Calculated properties

Task: estimate the PBE0-D3(BJ)/SMD//B3LYP-D4 with 12 explicit outer waters result for the aqueous half-reaction [Mn(HO2)(H2O)5]²⁺ + e⁻ ⇌ [Mn(HO2)(H2O)5]⁺ (ligand, in any protonation state: peroxide) (remark: the method's mean absolute error on like measurements is 0.19 V; spin-contaminated).
Answer: E° vs SHE 0.87 V

Q: What does r²SCAN give for Hf on Si's site next to interstitial O in α-quartz SiO2 (space group P3221) (charge 0) (remark: such values missed their lab check)?
A: The initial-state O 1s core-level binding energy shift relative to the pristine crystal for an atom 2.9 Å from the defect center (higher value of 2 inequivalent site types at that distance) is 0.28 eV, the Si 2p XPS binding energy shift from the pristine host (initial-state approximation, one atom 2.9 Å away from the defect center) is -0.28 eV, the O 1s XPS binding energy shift from the pristine host (initial-state approximation, one atom 3.0 Å away from the defect center) is 0.02 eV, the O 1s XPS binding energy shift from the pristine host (initial-state approximation, one atom 3.4 Å away from the defect center) is 0.11 eV, the O 1s XPS binding energy shift from the pristine host (initial-state approximation, one atom 3.7 Å away from the defect center) is 0.05 eV and the Si 2p XPS binding energy shift from the pristine host (initial-state approximation, one atom 3.9 Å away from the defect center) is 0.08 eV.

Task: estimate the r2SCAN + T-matrix and Boltzmann transport result for vanadium incorporated on the In sublattice in InP (indium phosphide) (charge state 0, 2 unpaired spins) (remark: this method missed its lab check; leaves out scattering by the defect's spin or reorientation).
Answer: n_defect for a 10% reduction in κ_L at 300 K 8.6e+18 per cm³ and n_defect for a 50% reduction in κ_L at 300 K 1.2e+20 per cm³

Task: estimate the PBEsol ΔSCF on r2SCAN+rVV10 geometries result for an N atom (bonded to 2 C and Si) of intact adsorbed SiH2(NMe2)2 on bare NiSi(010), in the setting Pnma, whose b is the shortest axis (coverage 0.89 per nm²) (remark: not checked against measurements; the thin slab distorts; the surface is metastable, as it has a lower form; the hole is probably overscreened in this small cell).
Answer: core-level N 1s binding-energy shift (relative to N bonded to 2 C and Si in gaseous SiH2(NMe2)2, after adding the adsorbate-free surface's work function) -0.15 eV

Q: What does LAK give for the Ba-Cd compound BaCd11 (space group No. 141) (r2SCAN-relaxed structure)?
A: The a-axis ρ₀λ figure of merit in the constant-mean-free-path approximation is 29.0 ×10⁻¹⁶ Ω m², the ρλ along the c axis at constant λ is 35.1 ×10⁻¹⁶ Ω m² and the ρλ product (constant mean free path, from the direction-averaged conductivity) is 30.8 ×10⁻¹⁶ Ω m².

Task: estimate the PBE0-D3(BJ)//ωB97X-D3(BJ) result for the gas-phase dissociative ionization e⁻ + SnEtCl2 → SnEtCl + Cl⁺ + 2 e⁻ (remark: not checked against measurements).
Answer: thermodynamic threshold energy at 0 K 15.68 eV

Q: What does r²SCAN give for an O atom (bonded to 2 Ga and 1 Zn; 2.97 Å from the defect) at an O vacancy (charge 0; the missing O was bonded to 1 In, 2 Ga and 1 Zn; nearest metals Ga at 1.7 Å, Zn at 1.8 Å, In at 2.4 Å, Ga at 2.5 Å and Ga at 3.4 Å) in InGaZnO4 in a low-density amorphous state at 5.53 g/cm³ (remark: not checked against measurements; a learned potential made the glass; with the core hole its sign may differ)?
A: The initial-state O 1s core-level shift (CLS) from the mean O binding energy in the defect-free film is 0.30 eV and the O 1s BE shift (initial state only, same atom, defective minus pristine) is -0.22 eV.

Q: What does r2SCAN + transition-state theory with r2SCAN vibrations give for the silicon monovacancy on the mixed calcium–silicon termination of CrB-type CaSi(001) (unreconstructed surface) (remark: this method missed its lab check on pure metals' adatoms; may not be converged with the cell's size; uses lower magnetic states in which it wasn't relaxed; this ideal face wouldn't be stable in equilibrium)?
A: The log10 of the single-defect diffusivity transverse to [100] in cm² s⁻¹ at 300 °C is -15.9.

Q: What does HSE06 on r2SCAN geometries give for an In atom (neighbours O at 2.06, 2.15, 2.17, 2.19 and 2.29 Å; nearest metal Zn at 3.02 Å; 5.62 Å from the defect) at an O vacancy (charge +1; the missing O was bonded to 1 In and 3 Zn; nearest metals Zn at 1.7 Å, Zn at 2.3 Å, Zn at 2.4 Å, In at 2.6 Å and Zn at 3.3 Å) in amorphous In-Zn-O with In:Zn = 1:5 (remark: a learned potential made the glass; this form is never the stable one in HSE06)?
A: The local s spin magnetization inside the PAW sphere is 0.003 electrons, the α minus β p-electron population in the atom's PAW sphere is 0.002 electrons and the n_d↑ − n_d↓ in the atom's PAW sphere is 0.000 electrons.

Q: What does optB88-vdW//rev-vdW-DF2 give for the dissociation of adsorbed Ta(C2H5)F4 into adsorbed TaF4 and C2H5 on the Al-terminated Al3Ta(110) surface (remark: the same calculation in rev-vdW-DF2 missed its lab check; the saddle has no imaginary mode on a rigid slab; the saddle is mainly another motion than the bond's breaking)?
A: The forward activation barrier from the adsorbed reactant is 0.42 eV.

Q: What does ωB97M-V//PBE0-D3(BJ) in PySCF give for the gas-phase reaction VOCl3 + HF → VOFCl2 + HCl (remark: not checked against measurements; the barrier from the reactants' complex may be much higher)?
A: The single-step enthalpy barrier at 298 K from separated reactants is 45.3 kJ/mol.

Q: What does r2SCAN+rVV10 on rescaled r2SCAN geometries give for the H(i) defect in Ti-Al compound TiAl (space group No. 123) (ground-state configuration, H adjacent to 2 Al and 4 Ti, H2 gas as the H reservoir) (remark: not checked against measurements; run without spin, though r2SCAN would give the crystal moments)?
A: The heat of solution without zero-point correction is -0.16 eV and the energy of dissolution (r2SCAN ZPVE included) is -0.12 eV.